Computed values

Q: What does DFT-HSE06 give for a neutral C vacancy (site 1 of 2) in Zr4GaC3 (P63/mmc) (48-atom cell)?
A: The density of states N(E) averaged over approximately EF ± 0.4 eV is 0.217 states/eV per atom.